Task: estimate the r2SCAN on HSE06 geometries result for substitutional molybdenum on the hafnium site (Mo_Hf) in baddeleyite-type hafnium dioxide (charge -2, spin 1, about C1 symmetry, nucleus: O with 3 Hf at 2.07 to 2.12 Å, 2.65 Å from the atom with the most spin) (remark: this charge is never the stable one).
Answer: eQV_zz/h at the ¹⁷O nucleus 1.40 MHz and Voronoi atomic spin population ρ 0.052 electrons

Task: estimate the r2SCAN on HSE06 geometries result for carbon in an interstitial position (C_i) in alpha-quartz silicon(IV) oxide in #154 (charge -1, spin 1/2, about C1 symmetry, nucleus: O with 2 Si at 1.60 to 1.63 Å, 2.83 Å from the atom with the most spin).
Answer: eQV_zz/h at the ¹⁷O nucleus -4.76 MHz and Voronoi atomic spin population ρ 0.015 electrons